Calculated properties

Formula & Space group & Case & Functional & Result \\
\hline
Ga5AlAs6 & C222 & - & r2SCAN & calculated min. direct gap 1.204 eV \\
Al$_2$PAs & No. 156 & +2.4% biaxial strain in (0001), no Poisson relaxation & PET-OMAD-S (machine-learned potential) & strain energy 13.63 meV per atom; average in-plane normal stress (+ tensile, − compressive) 4.034 GPa \\